According to transition-state theory on rev-vdW-DF2//r²SCAN+rVV10, Mo(CO)6 adsorbed on non-crystalline SiO2 with an areal fluorine density of 4.1 atoms nm⁻² (supercell area 1.45 nm², p_gas = 10 Pa) (remark: not checked against measurements; one patch of a glass that a learned potential made; the slab has a lower form) has a log10 of the equilibrium fractional coverage by the intact molecule, ignoring reactions (250 °C) of -9.2.
According to transition-state theory on optB88-vdW//r²SCAN+rVV10, MoOF4 adsorbed on a full inhibitor layer of aniline (bound by aniline → C6H6N* + ½ H2; 2.0 per nm²) on W (110), bare (supercell area 1.48 nm², p_gas = 10 Pa) (remark: not checked against measurements; with estimated vibrations) has a log10 of the equilibrium fractional coverage by the intact molecule, ignoring reactions (400 °C) of 0.0.
At the transition-state theory on r²SCAN+rVV10 level, (2,4-dimethylpentadienyl)(ethylcyclopentadienyl)ruthenium adsorbed on a full inhibitor layer of trimethoxy(propyl)silane (bound by Si(nPr)(OMe)3 → SiC5H13O2* + CH3O*; 1.7 per nm²), less one molecule per cell, on clean TiN(100) surface (supercell area 1.78 nm², p_gas = 10 Pa) (remark: not checked against measurements; its electronic state is in doubt; with estimated vibrations) shows a log10 of the equilibrium fractional coverage by the intact molecule, ignoring reactions (250 °C) of -5.5.
According to transition-state theory on optB88-vdW//r²SCAN+rVV10, dicarbonyl(cyclopentadienyl)cobalt adsorbed on a-Si3N4 slab terminated by NH2 (4.3 nm⁻²) and NH (4.3 nm⁻²) (supercell area 1.16 nm², p_gas = 10 Pa) (remark: not checked against measurements; one patch of a glass that a learned potential made; the slab has a lower form) has a log10 of the equilibrium fractional coverage by the intact molecule, ignoring reactions (250 °C) of -6.0.
According to transition-state theory on r²SCAN+rVV10, MoO2Br2 adsorbed on Ru (0001), bare (supercell area 1.01 nm², p_gas = 10 Pa) (remark: the adsorbed molecule has a nearly broken bond) has a log10 of the equilibrium fractional coverage by the intact molecule, ignoring reactions (250 °C) of 0.0.
According to transition-state theory on HSE06-D3(BJ)//r²SCAN+rVV10, (cyclopentadienyl)tris(dimethylamido)hafnium adsorbed on a full inhibitor layer of isopropanol (bound by iPrOH + OH* → C3H7O* + H2O; 5.0 per nm²), less one molecule per cell, on a-HfO2 with an OH site density of 6.7 sites/nm² (supercell area 1.19 nm², p_gas = 10 Pa) (remark: not checked against measurements; one patch of a glass that a learned potential made; with estimated vibrations) has a log10 of the equilibrium fractional coverage by the intact molecule, ignoring reactions (250 °C) of -8.9.
According to transition-state theory on r²SCAN+rVV10, MoOCl4 adsorbed on a full inhibitor layer of trimethoxy(propyl)silane (bound by Si(nPr)(OMe)3 → SiC5H13O2* + CH2O* + ½ H2; 2.0 per nm²), less one molecule per cell, on Mo (110), bare (supercell area 1.54 nm², p_gas = 10 Pa) (remark: not checked against measurements; with estimated vibrations) has a log10 of the equilibrium fractional coverage by the intact molecule, ignoring reactions (400 °C) of 0.0.